Simulation summary

| Compound | Space group | System | Method | Remark | Result |
|---|---|---|---|---|---|
| NiSbAs | No. 31 | - | SCAN+rVV10 | doubtful: it includes the strain energy of another functional's geometry | formation energy -0.3 eV per atom |
| BaTiNiP2 | No. 119 | Zn incorporated on the Ni sublattice, 1/5 substitution | HSEsol | - | theoretical widest gap near the Fermi level 0.450 eV |
| InGaAsSb | No. 156 | Zn incorporated on the Ga sublattice, 1/9 substitution | r2SCANh | - | net spin moment of the cell 1.008 μB; largest spin moment on one atom 0.056 μB |
| cooperite (platinum(II) sulfide) | - | Ta incorporated on the Pt sublattice, 1/16 substitution | r2SCAN+rVV10 | doubtful: the moment doesn't fit the electron count, so bands are partly filled on this k-mesh | net spin moment of the cell 2.255 μB; largest spin moment on one atom 0.851 μB |
| Ti6Ga2O | Fm-3m | - | MACE-MPA-0 (machine-learned potential) | - | bulk modulus 153 GPa |
| ZrSb | No. 63 | (010) facet, 15.6 Å slab | PET-OMat-S (machine-learned potential) | - | surface energy 0.8 J/m² |
| MgGaAlO4 | C2/m | neutral Ga vacancy, 42-atom cell, from the pure elements | SevenNet-l3i5+D3(BJ) (machine-learned potential) | - | formation energy 7.5 eV |
| BaYPt2P2 | No. 164 | (11-20) facet, 10.3 Å slab | HSE12s | - | theoretical band gap 0.0 eV |
| zirconium silicate | No. 141 | As incorporated on the O sublattice, 1/32 substitution | r2SCAN | - | substitution energy 9.4 eV |
| BaY2S3 | No. 164 | Br incorporated on the S sublattice (next to 3 Ba and 3 Y), dopant: Br, 8.33% | optB88-vdW | - | density of states within about 0.4 eV of the Fermi level 0.398 states/eV per atom |
| InGaSTe | P-3m1 | - | MACE-MPA-0+D3(BJ) (machine-learned potential) | without LO-TO splitting | highest zone-center phonon 255 cm⁻¹ |
| TiSnPt2Se8 | No. 156 | - | r2SCAN+D3(BJ) | - | lattice constant a 3.712 Å; lattice constant c 22.79 Å |
| MgSc2Sn2 | No. 127 | (100) facet, 11.1 Å slab | r2SCAN+rVV10 | - | work function 3.4 eV |
| Li3TaSSe3 | No. 160 | Cl incorporated on the Se sublattice, 1/12 substitution | r2SCAN+D3(BJ) | - | net spin moment of the cell 1 μB; largest spin moment on one atom 0.445 μB |
| BaAuZn2Ge | No. 107 | - | r2SCAN | - | density of states within about 0.4 eV of the Fermi level 0.360 states/eV per atom |
| nickel diselenite | No. 15 | - | r2SCAN+rVV10 | - | largest spin moment on one atom 1.699 μB |
| MgCu5 | C2/m | (110) surface, 10.0 Å film | r2SCAN | - | work function 4.4 eV |
| PtTe5 | No. 10 | (100) facet, 20.4 Å slab | rVV10 | - | work function 4.9 eV |
| inverse trirutile WV2O6 | - | In incorporated on the W sublattice, 1/4 substitution | PBEsol | - | substitution energy 1.4 eV |
| Co2ZnSn4 | No. 166 | (10-11) facet, 10.8 Å slab | BLYP | - | density of states within about 0.2 eV of the Fermi level 0.727 states/eV per atom |
| Sr8BiSb5 | No. 82 | neutral vacancy on the Sr sublattice (site 2 of 2), 28-atom supercell | r2SCAN+SOC | - | density of states within about 0.4 eV of the Fermi level 0.708 states/eV per atom |
| CsTlTeSe2 | No. 12 | - | r2SCAN | - | shortest distance between two atoms 2.620 Å |
| TiNb2Ru3 | P4/mmm | (110) surface, 8.6 Å film | PBEsol | - | work function 4.5 eV |
| Zr5TaGe4 | No. 83 | Sb incorporated on the Ge sublattice, 1/12 substitution | r2SCAN+SOC | doubtful: it includes the strain energy of another functional's geometry | substitution energy 0.6 eV |
| TiTa5C3 | No. 146 | Mo incorporated on the Ta sublattice (site 2 of 3), 1/20 substitution | HSE06 | - | substitution energy 0.8 eV |
| PtCoCu2Al4 | I4/mmm | - | PET-OMat-S (machine-learned potential) | - | formation energy -0.5 eV per atom |
| LaAuCu4 | F-43m | Pt substituting for Au, 1 in 4 | r2SCAN+SOC | - | density of states within about 0.4 eV of the Fermi level 0.460 states/eV per atom |
| strontium phosphide | No. 164 | (10-10) facet, 13.2 Å slab | mBEEF | - | ionization energy 3.7 eV |
| In5P2AsSb2 | No. 44 | - | PET-OMat-S (machine-learned potential) | - | bulk modulus 45 GPa |
| IrIn2O6 | No. 136 | (001) facet, 19.7 Å slab | r2SCAN | - | magnetic moment 0.2 μB per atom |
| tin ditelluride | No. 164 | (10-10) facet, 11.1 Å slab | PBEsol | - | surface energy 0.4 J/m² |
| BaPtIn3 | No. 129 | (100) facet, 9.6 Å slab | HSE06 | - | theoretical band gap 0.0 eV |